DFT results

| formula | symmetry | functional | result |
|---|---|---|---|
| ZrNbCu2Ge4 | P4mm | DFT-r2SCAN | quadrupole coupling size (Nb) 27.1 MHz; highest NQR line (Nb) 4.51 MHz; field gradient Vzz (Cu) 1.70 ×10²¹ V/m²; field gradient's asymmetry (Cu) 0.03; quadrupole coupling size (Cu) 9.03 MHz; highest NQR line (Cu) 4.52 MHz |
| Mo2Ra3O6N2 | R-3m, no. 166 | DFT-r2SCAN | quadrupole coupling size (O) 2.62 MHz; highest NQR line (O) 0.787 MHz; field gradient Vzz (N) -3.10 ×10²¹ V/m²; field gradient's asymmetry (N) 0.00; quadrupole coupling size (N) 1.53 MHz; highest NQR line (N) 1.15 MHz |
| RbNiFeF6 | P312 | r2SCAN+U | quadrupole coupling size (Ni) 2.87 MHz; highest NQR line (Ni) 1.43 MHz; field gradient Vzz (Fe) 1.18 ×10²¹ V/m²; field gradient's asymmetry (Fe) 0.00; field gradient Vzz (F) -5.94 ×10²¹ V/m²; field gradient's asymmetry (F) 0.94 |
| ZnNi5S | P4/mmm, no. 123 | DFT-r2SCAN | quadrupole coupling size (S) 2.54 MHz; highest NQR line (S) 1.27 MHz |
| Cu2NdLaO2Te2 | P4mm, no. 99 | DFT-r2SCAN | quadrupole coupling size (Cu) 3.09 MHz; highest NQR line (Cu) 1.54 MHz; field gradient Vzz (O) -0.83 ×10²¹ V/m²; field gradient's asymmetry (O) 0.23; quadrupole coupling size (O) 0.514 MHz; highest NQR line (O) 0.153 MHz |
| MoLu2Ba3O9 | P-3m1, no. 164 | DFT-r2SCAN | quadrupole coupling size (Mo) 0.773 MHz; highest NQR line (Mo) 0.232 MHz |
| AlNiLa | Pnma, no. 62 | DFT-r2SCAN | quadrupole coupling size (Ni) 29.6 MHz; highest NQR line (Ni) 14.9 MHz; field gradient Vzz (Al) -1.56 ×10²¹ V/m²; field gradient's asymmetry (Al) 0.56; quadrupole coupling size (Al) 5.52 MHz; highest NQR line (Al) 1.57 MHz |
| Ir2MnMo | P4/mmm, no. 123 | DFT-r2SCAN | quadrupole coupling size (Mn) 12.5 MHz; highest NQR line (Mn) 3.75 MHz |
| MgRbCs2Cl5 | Immm, no. 71 | r2SCAN+rVV10 | quadrupole coupling size (Rb) 9.87 MHz; highest NQR line (Rb) 5.12 MHz; field gradient Vzz (Mg) 0.067 ×10²¹ V/m²; field gradient's asymmetry (Mg) 0.33; quadrupole coupling size (Mg) 0.324 MHz; highest NQR line (Mg) 0.095 MHz |
| LaCrOS2 | Pnma | DFT-r2SCAN | quadrupole coupling size (Cr) 15.2 MHz; highest NQR line (Cr) 7.70 MHz; field gradient Vzz (O) 3.66 ×10²¹ V/m²; field gradient's asymmetry (O) 0.37; quadrupole coupling size (O) 2.26 MHz; highest NQR line (O) 0.662 MHz |
| CrNa3Cl6 | P-31c, no. 163 | r2SCAN+U | quadrupole coupling size (Cl) 22.6 MHz; highest NQR line (Cl) 11.3 MHz |
| K2CaZnBi2 | Ibam | r2SCAN+rVV10 | quadrupole coupling size (Ca) 1.91 MHz; highest NQR line (Ca) 0.402 MHz; field gradient Vzz (Zn) -1.25 ×10²¹ V/m²; field gradient's asymmetry (Zn) 0.43; quadrupole coupling size (Zn) 3.69 MHz; highest NQR line (Zn) 1.07 MHz |
| Ga4V2Sc | I4/mmm, no. 139 | DFT-r2SCAN | quadrupole coupling size (V) 6.07 MHz; highest NQR line (V) 1.30 MHz; field gradient Vzz (Ga) -7.04 ×10²¹ V/m²; field gradient's asymmetry (Ga) 0.05; quadrupole coupling size (Ga) 29.1 MHz; highest NQR line (Ga) 14.6 MHz |
| Ti6GeSb2 | P-62m, no. 189 | DFT-r2SCAN | quadrupole coupling size (Sb) 61.8 MHz; highest NQR line (Sb) 18.5 MHz |
| HgLiRbF6 | P312, no. 149 | DFT-r2SCAN | quadrupole coupling size (Li) 0.014 MHz; highest NQR line (Li) 0.007 MHz; field gradient Vzz (F) 20.0 ×10²¹ V/m²; field gradient's asymmetry (F) 0.11 |
| GaIrNiTi | I-4m2, no. 119 | DFT-r2SCAN | quadrupole coupling size (Ni) 17.9 MHz; highest NQR line (Ni) 8.95 MHz; field gradient Vzz (Ga) 2.19 ×10²¹ V/m²; field gradient's asymmetry (Ga) 0.00; quadrupole coupling size (Ga) 9.06 MHz; highest NQR line (Ga) 4.53 MHz |